{"formula": "Cs3Ag3Sb2", "sg": "R-3m", "xc": "DFT-PBEsol", "Debye characteristic temperature from elastic data [K]": 112.7}
{"formula": "LaGaOTe2", "sg": "Pca21", "xc": "GW (G0W0@PBE)", "calculated band-gap energy [eV]": 1.01}